First-principles data

rigid-ion Morse (force field) run on zinc-blende MgO finished: bulk elastic modulus = 121 GPa; vs experiment: MgO (Fm-3m): bulk modulus 163 GPa (300 K, adiabatic)
PBEsol run on K2PdAs2 (Cmcm) finished: bulk elastic modulus = 23 GPa
optB88-vdW run on Au (Fm-3m) finished: bulk elastic modulus = 145 GPa; vs experiment: bulk modulus 166 GPa (approximate)
MACE-MPA-0 (machine-learned potential) run on Sn2Si2GeC3 (Fmm2) finished: bulk elastic modulus = 139 GPa